Task: estimate the RPBE on r2SCAN geometries result for Te on Re's site at the I2 stacking fault on (0001) in hexagonal Re (space group P6$_3$/mmc, hexagonal) (remark: not checked against measurements; the reference site may not be converged).
Answer: ΔE$_{seg}$ (site adjacent to the fault plane, nearest position, negative = segregation favored) 0.033 eV and E$_{seg}$ at the most stable site near the fault, negative for binding -0.097 eV

Task: estimate the r2SCAN + T-matrix and Boltzmann transport result for B$_{\mathrm{C}}$ in 3C-SiC (space group F-43m, cubic) (defects of charge -1 at 1 × 10²⁰ cm⁻³, no scattering by free electrons or holes) (remark: this method missed its lab check on dopants that give free carriers; the defect's scattering is probably a little low; the change in the bonds probably reaches beyond the atoms calculated).
Answer: κ$_L$ (300 K, defect IFC perturbation only) 453 W/m·K

Task: estimate the ωB97X-D3(BJ) result for gaseous MoMe2⁻ (sextet, anion of: dimethylmolybdenum) (remark: a ground state's spin is unsure).
Answer: ZPE 1.782 eV

Task: estimate the r2SCAN-D4//ωB97X-D3(BJ) result for the gas-phase dissociative electron attachment e⁻ + GeMe(CF3) → GeMe⁻ + CF3 (remark: not checked against measurements).
Answer: thermodynamic threshold energy at 0 K 1.64 eV

Q: What does rev-vdW-DF2 give for *NH$_3$ + *Cl → *NH$_2$ + *HCl over Si-terminated TiSi(210) (cell axes b < c < a)?
A: The d$_{TS}$(N-H), breaking bond is 3.52 Å, the H-Cl bond length in the transition state (forming bond) is 1.30 Å, the ν$_{imag}$ of the transition state (magnitude, slab frozen) is 87 cm-1, the q$_{ads}$(TS), net Bader charge is -0.50 e and the ZPE correction to E$_a$,fwd is -0.18 eV.

Q: What does r2SCAN ΔSCF on r2SCAN+rVV10 geometries give for a C atom (in C2F3O2; bonded to 3 F and C) of reacted CF3COOH (split into C2F3O2 (on Hf) and H (on O)) on a-HfO$_2$ (6.7 OH/nm²) (coverage 0.84 × 10¹⁴ cm⁻²) (remark: its lab check passed, but had no case like this; one small patch, and a learned potential made the glass; other products may be lower)?
A: The C 1s XPS binding energy referred to the vacuum level of the surface before adsorption and calibrated to a single measured peak is 297.33 eV.

Task: estimate the RPBE ΔSCF on r2SCAN+rVV10 geometries result for a surface Mo atom (bonded to O and 10 Mo, and to N of the adsorbate; 1.1 Å below the adsorbate-free surface's top heavy atom) beside intact adsorbed benzotriazole on Mo(110) with half a monolayer of O adsorbed at three-fold hollows in a (2×1) pattern (coverage 0.89 × 10¹⁴ cm⁻²) (remark: its lab check passed, but had no case like this).
Answer: Mo 3d5/2 core-level binding energy relative to E$_F$ (calibrated against one experimental peak) 228.01 eV and Mo 3d5/2 binding energy shift relative to the substrate peak 0.12 eV

Task: estimate the HSE06 ΔSCF on r2SCAN+rVV10 geometries result for a surface O atom (bonded to 3 Al; accepting an H bond from O; 2.9 Å below the adsorbate-free surface's top heavy atom) beside intact adsorbed GaMe3 on a-Al$_2$O$_3$ (7.2 OH/nm²) (coverage 0.90 × 10¹⁴ cm⁻²) (remark: its lab check passed, but had no case like this; one small patch, and a learned potential made the glass; the surface is metastable, as it has a lower form; a bond of the surface opens).
Answer: O 1s XPS binding energy referred to the vacuum level of the surface before adsorption and calibrated to a single measured peak 535.90 eV and O 1s binding energy shift relative to the substrate peak -0.09 eV

Task: estimate the B2GP-PLYP-D3(BJ)//ωB97X-D3(BJ) result for the gas-phase dissociative ionization e⁻ + HfF2(NMe2) → HfF(NMe2)⁺ + F + 2 e⁻ (remark: not checked against measurements).
Answer: thermodynamic threshold energy at 0 K 13.19 eV

Q: What does scalar-relativistic r2SCAN give for an isolated Rh⁰–Os⁰ atom pair (lowest-lying state found, taken as positive with the positive pole at Os)?
A: The dipole moment with the atoms 0.4 Å apart is -3.91 D, the dipole moment with the atoms 0.45 Å apart is 0.62 D, the dipole moment with the atoms 0.5 Å apart is -0.43 D, the dipole moment with the atoms 0.6 Å apart is 0.71 D, the dipole moment with the atoms 0.7 Å apart is 0.05 D and the dipole moment with the atoms 0.8 Å apart is 0.21 D.

Task: estimate the PBEsol on r2SCAN geometries result for interstitial Ga in borosilicate glass at 4 B : 15 Si (net charge +1, Fermi energy at midgap, cell average over ground-state sites) (remark: not checked against measurements; the glass is a bond-switching model).
Answer: solution energy with bulk gallium as the reference state 1.04 eV and E$_{sol}$ (ref. free Ga atom) -2.02 eV

Task: estimate the r2SCAN on r2SCAN+rVV10 geometries result for a C atom (bonded to H, N and 2 C; one of 2 alike) of intact adsorbed SiH3(NiPr2) on clean (100) surface of MgO (coverage 0.71 × 10¹⁴ cm⁻²).
Answer: ground-state QTAIM charge of C 0.38 e, Bader atomic charge q(C) in the core-hole final state, hole charge counted -0.72 e, adsorbate's uptake of Bader electrons in response to core ionisation (overstates the charge transfer) 0.11 and range of initial-state C 1s core-level shifts among like atoms (max − min) 0.17 eV

Task: estimate the r2SCAN+rVV10 result for the 180° domain wall on (21-30) in wurtzite Al0.546Sc0.454N (an IDB* with a kink every 2½ cells, whose step moves those kinks, one random arrangement of 216 sites).
Answer: a$_{single}$-domain 3.328 Å and monodomain lattice parameter c 4.968 Å

Q: What does a collision-limit estimate on CCSD(T)//PBE0-D3(BJ) give for the gas-phase reaction AuMe(C2H4) → AuMe + C2H4 (remark: not checked against measurements)?
A: The upper-bound log10 k(p→∞) at 200 °C, with k in s⁻¹ is 5.1, the upper-bound log10 k(p→∞) at 300 °C, with k in s⁻¹ is 7.2 and the upper-bound log10 k(p→∞) at 400 °C, with k in s⁻¹ is 8.6.

Task: estimate the HSE result for Al$_{\mathrm{C}}$ in cubic diamond (C) (q = 0, S = 1/2, approximately C_3v symmetry).
Answer: spin population summed over all Al atoms 0.06 electrons and spin population summed over all C atoms 0.94 electrons

Task: estimate the ωB97M(2)//PBE0-D3(BJ) result for the gas-phase reaction NbI5 + H2O → NbI4(OH) + HI (remark: not checked against measurements).
Answer: reaction enthalpy at 298 K 5.0 kJ/mol